Simulation summary

- In3Ga2AsSb4 (space group R3m), +1% biaxial strain in the (0001) plane: DFT (r2SCAN) density of states within about 0.2 eV of the Fermi level 0.030 states/eV per atom, energy relative to the unstrained cell 1.946 meV/atom, mean in-plane stress, positive in tension 1.008 GPa
- Ag2HgSiOTe3 (space group Cm): DFT-PBEsol formation energy -0.3 eV per atom
- ordered PbTe0.5S0.5 (space group P4/mmm): PET-OMAD-S (machine-learned potential) volume 30 Å³ per atom
- BaNaBiTe3 (space group P21/m): DFT-PBEsol (remark: doubtful: the gap is so narrow that the bands may be inverted) hole mass (harmonic mean over directions) 0.239 m_e
- BaMoSbO6 (space group P312): WC (remark: doubtful: it includes the strain energy of another functional's geometry) formation energy -2.1 eV per atom
- V2SnS4Se2 (space group P3m1): DFT (LDA) (remark: doubtful: the smearing may have much effect on the result) magnetic moment 0.0 μB per atom
- Pd2NiGa (space group P4/mmm): DFT (LDA) calculated band gap 0.0 eV
- MgIr2Al2 (space group Pmmn): hybrid DFT (HSE06) (remark: doubtful: it includes the strain energy of another functional's geometry) formation energy -0.7 eV per atom
- LuAgO2 (space group P63/mmc): DD-RSH-CAM calculated smallest direct gap 4.957 eV
- SnCdSSe (space group Pm): vdW-DF-cx calculated band gap 0.0 eV
- Rb2Cd2AsBi (space group P4mm): MVS calculated smallest direct gap 0.860 eV
- MgAg2ZrSe4 (space group I-4): AM05 calculated band gap 1.6 eV
- Mo5Al2C2N (space group R-3m): PET-OMat-S (machine-learned potential) formation energy -0.2 eV per atom
- Cu3CS4 (space group I-42m): hybrid DFT (HSE06) calculated band gap 0.0 eV
- NaBrF2 (space group R-3m): DFT-PBEsol lowest optical phonon at the zone centre (negative if imaginary) 133.9 cm⁻¹, mean electronic relative permittivity 2.443, long-wavelength refractive index (mean over directions) 1.563
- Zr2N2O (space group C2/m), +3% biaxial strain in the (100) plane, other dimensions held: MACE-MPA-0 (machine-learned potential) energy relative to the unstrained cell 31.69 meV/atom, mean in-plane stress, positive in tension 12.44 GPa